Computed values

Calculations on PbRuO₃ [Pnma] with r²SCAN yield a density of electronic states g(E) within roughly 0.4 eV on either side of the Fermi level of 0.354 states/eV per atom, a spin polarization near E_F of -65.80 % and a maximum spin magnetic moment on a single atom of 1.211 Bohr magnetons.
Calculations on TaNb₁₁ [Immm] (biaxial ε_∥ = -1%, (010) plane) with r²SCAN yield a density of electronic states g(E) within roughly 0.4 eV on either side of the Fermi level of 1.361 states/eV per atom, an elastic strain energy of 2.322 meV atom⁻¹ and an average in-plane stress (tensile positive) of -1.947 GPa.
Calculations on Li₅Ir₆Al [Immm] (constrained to the Mg₅Ir₆Al lattice) with r²SCAN yield a density of electronic states g(E) within roughly 0.4 eV on either side of the Fermi level of 0.951 states/eV per atom.
With r²SCAN, we obtain for NbCoNiAl [P4₂/mmc] a density of electronic states g(E) within roughly 0.4 eV on either side of the Fermi level of 0.497 states/eV per atom and a spin polarization near E_F of -23.94 %.
Calculations on ZnHg3P8 [C2/m] (+1.5% biaxial strain in the (100) plane, other dimensions held) with HSE06+D3(BJ) (remark: doubtful: a control may not isolate what it is meant to, or may not be quite as described) yield a density of electronic states g(E) within roughly 0.4 eV on either side of the Fermi level of 0.129 states/eV per atom.
With PBEsol, we obtain for TaV₂Rh₃Ni₆ [C2/m] a density of electronic states g(E) within roughly 0.4 eV on either side of the Fermi level of 0.921 states/eV per atom.
With r²SCAN, we obtain for VS [P6₃mc] (↑↑↓↓ spin order) a density of electronic states g(E) within roughly 0.4 eV on either side of the Fermi level of 0.519 states/eV per atom and a maximum spin magnetic moment on a single atom of 2.157 Bohr magnetons.
With PBEsol, we obtain for Cu₂GaMnSe₄ [Fmm2] a density of electronic states g(E) within roughly 0.4 eV on either side of the Fermi level of 0.345 states/eV per atom, a spin polarization near E_F of 68.73 % and a maximum spin magnetic moment on a single atom of 3.842 Bohr magnetons.